First-principles data

Al5PSb4 (I-4) | GGA-PBEsol | bulk modulus: 59 GPa
MnNa2I5Br (I4mm) | HSE | largest spin moment on one atom: 3.908 μB
HfIn2ZnO6 (R3) | r²SCAN | lowest optical phonon at the zone centre (negative if imaginary): 108.0 cm⁻¹ | mean electronic relative permittivity: 4.350 | long-wavelength refractive index (mean over directions): 2.086 | birefringence (extraordinary less ordinary index): -0.074
MoZnN2 (P63/mmc) | PBEsol+U | theoretical smallest direct gap: 1.842 eV
Ag3AsSe4 (P-43m), -2.4% biaxial strain in the (111) plane, other dimensions held | r²SCAN | mean distance to the nearest neighbour: 2.452 Å | shortest distance from As to its first shell of neighbours: 2.372 Å | longest distance from As to its first shell of neighbours: 2.375 Å
Al4BAs3Sb2 (R3m) | r²SCAN | lattice constant a: 4.051 Å | lattice constant c: 50.03 Å | density: 4.113 g/cm³ | mean distance to the nearest neighbour: 2.413 Å
Ta2CN (P3m1), -2% equibiaxial strain in (0001) | r2SCAN+rVV10 | density of states within about 0.2 eV of the Fermi level: 0.530 states/eV per atom | mean Fermi velocity: 3.833 10⁵ m/s | energy relative to the unstrained cell: 10.51 meV/atom | mean in-plane stress, positive in tension: -6.409 GPa
PtSnZrS4Se2 (Cm) | rVV10 | bulk modulus: 33 GPa